Calculated properties

Formula & Symmetry & System & Theory & Result \\
\hline
ordered V$_{3}$Mo$_{0.5}$W$_{1.5}$ & #38 & lattice fixed to that of Nb$_{6}$MoW$_{3}$ & SG4 & average DOS within approximately ±0.2 eV of the Fermi level 1.297 states/eV per atom \\
InCu$_{2}$Mg$_{3}$ & #123 & - & TM & average DOS within approximately ±0.2 eV of the Fermi level 0.305 states/eV per atom \\
Mo$_{2}$Ti$_{3}$ & #166 & (0001)-plane biaxial strain: -1% & optB88-vdW & average DOS within approximately ±0.2 eV of the Fermi level 1.344 states/eV per atom; strain energy 2.958 meV/atom; mean in-plane normal stress in the tension-positive convention -2.791 GPa \\
trigonal S3 Se1 V1 W1 & P3m1 & +1.5% isotropic strain within the (0001) plane & PBEsol+SOC & average DOS within approximately ±0.2 eV of the Fermi level 0.372 states/eV per atom; largest single-site spin moment (m$_{max}$) 0.696 μ_B; highest atom-resolved orbital moment m$_{L}$ in absolute value 0.008 μ_B \\
TiSe & P63/mmc & - & AM05+SOC & average DOS within approximately ±0.2 eV of the Fermi level 0.576 states/eV per atom \\
In$_{2}$NaRbSi$_{2}$ & #99 & - & r2SCAN+SOC & average DOS within approximately ±0.2 eV of the Fermi level 0.158 states/eV per atom \\
SnPtLa & #187 & -3.6% biaxial strain in (11$\bar{2}$0), no Poisson relaxation & hybrid DFT (HSE06) & average DOS within approximately ±0.2 eV of the Fermi level 0.310 states/eV per atom; avg. Fermi velocity v$_{F}$ 6.198 10⁵ m/s; strain energy 40.45 meV/atom; mean in-plane normal stress in the tension-positive convention -8.070 GPa \\
Ag$_{2}$InSb & #166 & - & WC & average DOS within approximately ±0.2 eV of the Fermi level 0.365 states/eV per atom; avg. Fermi velocity v$_{F}$ 8.258 10⁵ m/s \\
Ir$_{2}$LaB$_{2}$N & #139 & uniaxial [001] strain of +1.6%, laterally clamped & DFT (PBEsol) & average DOS within approximately ±0.2 eV of the Fermi level 0.204 states/eV per atom; strain energy 3.662 meV/atom; uniaxial stress σ (positive in tension) 5.762 GPa \\
NbWRuC3 & Amm2 & - & MS-B86bl & average DOS within approximately ±0.2 eV of the Fermi level 0.274 states/eV per atom \\
Zr2VC & P-6m2 & - & r2SCAN+SOC & average DOS within approximately ±0.2 eV of the Fermi level 1.002 states/eV per atom \\
AgCsF$_{5}$ & #12 & - & r2SCAN+D3(BJ) & average DOS within approximately ±0.2 eV of the Fermi level 0.074 states/eV per atom \\
ZrGeSb & #129 & +1% strain applied along the [001] axis & DFT (r2SCAN) & average DOS within approximately ±0.2 eV of the Fermi level 0.321 states/eV per atom; strain energy 1.297 meV/atom; uniaxial stress σ (positive in tension) 1.871 GPa \\
Zn$_{2}$MgSrGe$_{2}$ & #164 & -2.4% biaxial strain in (0001), no Poisson relaxation & hybrid DFT (HSE06) & average DOS within approximately ±0.2 eV of the Fermi level 0.094 states/eV per atom; strain energy 14.44 meV/atom; mean in-plane normal stress in the tension-positive convention -4.860 GPa \\
YNiZn4 & P-6m2 & - & DFT (PBEsol) & average DOS within approximately ±0.2 eV of the Fermi level 0.549 states/eV per atom; G$_{H}$ 55.74 GPa; Hill Young's modulus E$_{H}$ 142.5 GPa; elastic stiffness c11 172.7 GPa; elastic stiffness c12 72.36 GPa; elastic stiffness c13 67.18 GPa \\
B$_{4}$N$_{3}$As & #156 & (0001)-plane biaxial strain: -1.2% & hybrid DFT (HSE06) & average DOS within approximately ±0.2 eV of the Fermi level 0.148 states/eV per atom \\